DFT results

| formula | symmetry | system | method | remark | result |
|---|---|---|---|---|---|
| La2Zn17 | R-3m | (10-11) surface, ending in half a plane of Zn over LaZn2 | r²SCAN | - | surface energy per unit area 1.2 J m⁻² |
| wurtzite AlAs | - | selenium on the arsenic site (Se$_{\mathrm{As}}$), in the growth environment that most promotes this defect | r²SCAN with HSE06 band edges | further charges may be stable | defect formation enthalpy with the Fermi energy at midgap 0.33 eV |